Compound	Symmetry	System	Method	Remark	Result
Ge7S3Se4	Cm	neutral S vacancy (site 1 of 3), calculated in a cell of 42 atoms	HSE06	-	calculated width of the largest electronic gap close to EF 0.298 eV; calculated energy gap between occupied and unoccupied states 0.298 eV
VSnSe4	P-1	-	rVV10	-	volume per atom 24.1 Å³ per atom
Hg5CdS6	P1	neutral antisite Hg on the S sublattice (next to 2 Hg), calculated in a cell of 24 atoms	N12-SX	-	calculated width of the largest electronic gap close to EF 1.099 eV; calculated energy gap between occupied and unoccupied states 1.099 eV
CdK2GeSe4	I-42m	-	PET-OMat-S (machine-learned potential)	-	volume per atom 29.1 Å³ per atom
RuMoTi2Sr4O12	I4/mmm	-	OFR2	-	CBM effective mass 0.74 m₀
Pd2Te3(11-20) slab	R-3m	8.2 Å thick film	PBEsol	-	surface energy σ 0.73 J/m2
Al2CuTi3(001) slab	P2/m	20.5 Å thick film	rev-vdW-DF2	-	near-Fermi-level density of states (DOS, window half-width ≈ 0.2 eV) 1.091 states/eV per atom
AlCo3Sc2	-	(10-10) film, thickness t ≈ 9 Å (ordered-cell indices), Ir substitution at the outermost Co sites	HSE12s	-	calculated band gap 0.00 eV
IrFe3Si4	R3	substitutional Al impurity at the Si site (next to 6 Fe, 1 Ir and 6 Si), 1/16 substitution	PBEsol+DMFT	-	highest long-lived on-site d-electron moment in the paramagnetic (PM) phase 0.621 Bohr magnetons; largest instantaneous d-electron local moment 1.715 Bohr magnetons
ordered BaSr0.75Ca0.25Bi	I-42m	-	PBEsol	-	volume per atom 40.1 Å³ per atom
AlIrNbLi	F-43m	neutral antisite Ir on the Al sublattice, 32-atom simulation cell, with respect to the elemental phases	PBEsol	-	E_form 3.47 eV
AlB2	P6/mmm	(11-20) surface, 4.5 Å film	r²SCAN	doubtful	vacuum work function 5.02 eV
W2MoV8Hf	P3m1	-	PBEsol	-	near-Fermi-level density of states (DOS, window half-width ≈ 0.4 eV) 0.752 states/eV per atom; ΔH_mix relative to HfV8W3 (P3m1) and HfV8Mo3 (P3m1) 0.386 meV per atom
CuRh5Ti4	P4/mmm	neutral Cu vacancy, 40-atom simulation cell, with respect to the elemental phases	optB88-vdW	doubtful: it includes the strain energy of another functional's geometry	E_form 0.85 eV
Ti6N5	C2/m	neutral N vacancy (site 2 of 3), in the nitrogen-rich limit, using a cell of 33 atoms	HSE06	doubtful: it includes the strain energy of another functional's geometry	E_form 3.57 eV
Ga2HfY2	-	(100) film, thickness t ≈ 14 Å (ordered-cell indices), In substitution at the outermost Ga sites	HSE03	-	vacuum work function 3.55 eV
MnCoSb	Fm-3m	Bi substituting for Sb (site 1 of 2), 1 in 8	PBEsol+DMFT	-	highest long-lived on-site d-electron moment in the paramagnetic (PM) phase 3.764 Bohr magnetons; largest instantaneous d-electron local moment 3.868 Bohr magnetons
K2Cr2O7	C2/c	neutral Cr vacancy, 44-atom cell, from the pure elements	r²SCAN	-	E_form 14.14 eV
Al11RuY	P-1	neutral Al vacancy (next to 9 Al, 1 Ru and 2 Y), 26-atom simulation cell, with respect to the elemental phases	r2SCAN+SOC	doubtful: it includes the strain energy of another functional's geometry	E_form 0.60 eV
ordered AlP0.25As0.5Sb0.25	I-42m	-	MACE-MPA-0 (machine-learned potential)	-	volume per atom 23.9 Å³ per atom
InPd2SrSi	P4/nmm	substitutional Ca impurity at the Sr site, x_Ca = 12.5%	HSE06	-	near-Fermi-level density of states (DOS, window half-width ≈ 0.4 eV) 0.424 states/eV per atom
Mn2FeGaN	P4/mmm	V substituting for Mn, 1 in 12	AM05	-	near-Fermi-level density of states (DOS, window half-width ≈ 0.4 eV) 0.912 states/eV per atom; spin polarization near EF -14.34 %; net spin magnetization integrated over the cell 14.21 Bohr magnetons; maximum spin magnetic moment on a single atom 1.318 Bohr magnetons
Nb3CAs	Cmcm	-	PBEsol+DMFT	-	highest long-lived on-site d-electron moment in the paramagnetic (PM) phase 0.103 Bohr magnetons; largest instantaneous d-electron local moment 1.709 Bohr magnetons; quasi-particle mass in units of the bare band mass 1.089
Zr3Pd4Sb4	I-42m	neutral Zr-on-Sb antisite (site 1 of 2), 33-atom cell	r²SCAN	-	mean radial shift ⟨Δr⟩ of the defect's first neighbours (negative if inward) -0.096 Å; largest atomic shift in the host crystal 0.126 Å